Compound & Symmetry & lab value & Method & Result \\
\hline
NbNaO$_3$ & R3c, rhombohedral & NbNaO3 (Pbcm): band gap = 3.4 eV (approximate typical value) & r²SCAN & theoretical energy gap 3.32 eV \\
DyRu3B2 & P6/mmm & - & PBE & calculated density 10.21 g/cm^3; decomposition energy (negative if stable) -6 meV/atom; DOS at the Fermi level 0.61 per eV per atom \\
FeKO$_2$ & C222, orthorhombic & - & r²SCAN+U & magnetic moment 0.00 μB per atom \\
CrPbRb$_2$Br$_6$ & P$\bar{1}$, triclinic & - & r²SCAN+rVV10 & energy of the lowest non-ferromagnetic order relative to the ferromagnetic state -2.8 meV per magnetic atom \\